| Formula | Space group | System | Theory | Result |
|---|---|---|---|---|
| Cu2ZnSnTe2Se2 | Fmm2 | - | hybrid DFT (HSE06) | calculated band gap 0.26 eV |
| titanium antimonide (Ti5Sb3) | P6_3/mcm | - | DFT (r2SCAN) | density 6.61 g/cm³; energy above competing phases 18 meV/atom; cohesive energy 4.43 eV/atom; states at Fermi level 0.69 per eV per atom |
| TiW8 | I4/mmm | (110) surface, sites: 2 | RPA, on RPBE's structures | adsorption energy of CO in the RPA -2.45 eV |
| Na2Te2O5 | C2/c | (11-1) surface | DFT (r2SCAN) | surface energy 0.27 J/m² |